First-principles data

Crystal	Space group	Case	Functional	Computed VBM–CBM gap [eV]	experiment
spinel Ge3N4	-	uniaxial ε_[111] = +3%, ε_⊥ = 0	DFT-HSE06	2.96	-
9R-RuBaO3	-	-1.6% strain applied along the [0001] axis	WC	0.00	-
cubic Sr6ZrO8 (strontium zirconium oxide)	Fm-3m	at a pressure of 8 GPa	DFT-PBEsol	3.76	-
L21 SnFe2Ti	-	-	v2-sregTM	0.30	-
rocksalt SrO	Fm-3m	-	HSE12s	5.01	band gap 5.8 eV
orthorhombic Al2InB2N5	Imm2	-3% strain applied along the [001] axis	SOGGA11	2.32	-
orthorhombic TiGeO4	Cmmm	uniaxial ε_[001] = +1.5%, ε_⊥ = 0	DFT-HSE06	2.81	-
cubic intermetallic TiNb2V	F-43m	-	DFT (LDA)	0.00	-
trigonal AlGa3AsSb3	P3m1	-	HSE12s	0.00	-
cubic intermetallic AgCu4Sn	F-43m	-	PBEsol+SOC	0.00	-
triclinic Al2CdSe3Te	P1	-	DD-RSH-CAM	3.10	-
HgCP2	P21/c	-	DFT-HSE06	1.15	-
monoclinic Sr2PdPtAs2 (strontium palladium platinum arsenide)	Pc	-	DFT-PBEsol	0.00	-
monoclinic SrAl4O7 (strontium aluminum oxide)	C2/c	+2% strain applied along the [010] axis	optB86b-vdW	3.72	SrAl4O7 (C2/c): optical gap 5.11 eV (powder, doped with 15% Dy3+, combustion synthesis, UV absorption)
rhombohedral Au2InSnSb2 (gold indium tin antimonide)	R3m	-	optB88-vdW	0.00	-
tetragonal intermetallic WNi2Al3	P4/mmm	-	DFT-HSE06	0.00	-